We ran r2SCAN+D3(BJ) on C16H10ZnN4O2 (P-1) (+2.4% [100] uniaxial strain, lateral dimensions fixed) (remark: doubtful) and found that its harmonic average of the effective mass of holes over crystal directions is 2.690 mₑ.

When LaRbSe2 (R-3m) (in the RbLaS2 lattice) is calculated with LMBJ, the harmonic average of the effective mass of holes over crystal directions is 0.816 mₑ.

We ran DFT (LDA) on silicon dioxide (SiO2) (P21) (under +3% shear between [100] and [010]) and found that its harmonic average of the effective mass of holes over crystal directions is 2.241 mₑ, its total energy per atom referenced to zero strain is 0.874 meV/atom and its shear stress τ is 0.739 GPa.

When C13H11Br2N2Sb (Cm) (+1.6% equibiaxial strain in (001), other strain components zero) is calculated with DFT (PBEsol) (remark: doubtful), the harmonic average of the effective mass of holes over crystal directions is 8.030 mₑ.

We ran DFT (PBEsol) on Sr2Ti3O8 (C2/m) and found that its harmonic average of the effective mass of holes over crystal directions is 2.072 mₑ.

We ran AM05 on Rb2UO4 (Cmmm) and found that its harmonic average of the effective mass of holes over crystal directions is 3.188 mₑ.

We ran MS0 on NiAs-type BaO (P63/mmc) (remark: doubtful) and found that its harmonic average of the effective mass of holes over crystal directions is 0.889 mₑ.

We ran rVV10 on C2H8IN (C2/m) (remark: doubtful) and found that its harmonic average of the effective mass of holes over crystal directions is 1.686 mₑ.